Computed values

According to optPBE-vdW, the neutral point defect Ir(Rh) (site 1 of 2) in Ir1 Rh2 Zn1 in I-4m2, #119 (cell size N_atoms = 32) has a density of states within about 0.4 eV of the Fermi level of 0.798 states/eV per atom. According to r²SCAN, the neutral point defect V(Ir) (5-fold site) in Ge1 Ir2 La1 P1 in P4/nmm, #129 (cell size N_atoms = 30) has a density of states within about 0.4 eV of the Fermi level of 0.491 states/eV per atom. According to r²SCAN+SOC, the neutral point defect V(Hf) (next to 3 C and 3 N) in C2 Hf2 N1 Ta1 in P3m1, #156 (cell size N_atoms = 54) has a density of states within about 0.4 eV of the Fermi level of 0.211 states/eV per atom. At the r²SCAN+SOC level, Li substituting for Ag in hcp Ag in P63/mmc (4.17% Li) (remark: doubtful) shows a density of states within about 0.4 eV of the Fermi level of 0.231 states/eV per atom. At the r²SCAN level, LaGa6Al in P4/mmm shows a density of states within about 0.4 eV of the Fermi level of 0.319 states/eV per atom. At the r²SCAN+rVV10 level, Cu2 Ga1 Ni3 in Cmmm, #65 shows a density of states within about 0.4 eV of the Fermi level of 0.649 states/eV per atom. According to SG4, As3 S1 Sn4 in Cmmm, #65 has a density of states within about 0.4 eV of the Fermi level of 0.431 states/eV per atom. At the WC level, the neutral point defect V(Pd) in Ba4 Pd1 Zn3 in Pmm2, #25 (cell size N_atoms = 32) shows a density of states within about 0.4 eV of the Fermi level of 0.811 states/eV per atom. At the HSE06 level, Ag1 Au5 Sb1 in P4/mmm, #123 shows a density of states within about 0.4 eV of the Fermi level of 0.304 states/eV per atom. According to r²SCAN, trigonal barium disilicide in P-3m1, #164 has a density of states within about 0.4 eV of the Fermi level of 0.293 states/eV per atom. According to HSE06, the neutral point defect Ni(Al) (12-fold site) in Al16 Ni7 Ti6 in Fm-3m, #225 (cell size N_atoms = 29) has a density of states within about 0.4 eV of the Fermi level of 0.281 states/eV per atom. According to HSE06, the point defect Al(Ga) in Ga1 Ni2 O4 in I41/amd, #141 (on 1 of 4 sublattice sites) has a density of states within about 0.4 eV of the Fermi level of 0.172 states/eV per atom, a spin polarisation near the Fermi level of 100 %, a net spin moment of the cell of 12 μB and a largest spin moment on one atom of 1.536 μB. At the HSE12 level, C3 P2 Ti5 in R-3m, #166 shows a density of states within about 0.4 eV of the Fermi level of 0.289 states/eV per atom. According to r²SCAN+D3(BJ), the point defect Ta(Nb) in C5 Hf2 Nb2 V1 in R-3m, #166 (on 1 of 8 sublattice sites) (remark: doubtful: the cells may differ in a second way, such as a distortion that only some of them made, so their differences needn't come from the stated change) has a density of states within about 0.4 eV of the Fermi level of 0.263 states/eV per atom. At the HSE06 level, Zn substituting for Au (site 1 of 3) in Ca3Au4 in R-3 (1 in 16) shows a density of states within about 0.4 eV of the Fermi level of 0.367 states/eV per atom. At the HSE06 level, the point defect P(O) in niobium monoxide in Pm-3m, #221 (16.7% P-doped) shows a density of states within about 0.4 eV of the Fermi level of 0.247 states/eV per atom.